Calculated properties

LDA gives InCrO₂ (space group R3̄m) (remark: doubtful) an electronic density of states near the Fermi level (within about 0.2 eV) of 0.263 states/eV per atom. HSE06 predicts that the Y₃Bi₂S(112̄0) surface (space group P3̄m1) (8.4 Å thick film) has an electronic density of states near the Fermi level (within about 0.2 eV) of 0.302 states/eV per atom. HSE06 gives the (110) surface of Sc2TiAs3 (space group I4/mmm) (10.6 Å film) an electronic density of states near the Fermi level (within about 0.2 eV) of 0.278 states/eV per atom. N12 predicts that the Ru₅GeSi₄(110) surface (space group P4/mmm) (6.2 Å thick film) has an electronic density of states near the Fermi level (within about 0.2 eV) of 0.537 states/eV per atom.